First-principles data

1. GeIrO4 [Cmmm]: HSE06 calculated minimum direct band gap 0.84 eV
2. C17H11N3O3 [P21]: r2SCAN+rVV10 average QTAIM atomic volume of C 9.4 Å3, average QTAIM atomic volume of H 5.6 Å3, average QTAIM atomic volume of O 16.4 Å3, average QTAIM atomic volume of N 14.2 Å3
3. Mg3Ag4Ga [I4/mmm]: r²SCAN real part of the dielectric constant at a wavelength of 633 nm -9.0, optical dielectric constant (imaginary part, 633 nm) 24
4. NaGaOS [Pmc21]: r²SCAN conduction-band effective mass 0.31 m0